When GaMnGe in No. 129 is calculated with r²SCAN+rVV10, the volume is 15.5 A^3/atom. We ran r2SCAN on MgTiN2 in Pmmn and found that its volume is 12.0 A^3/atom.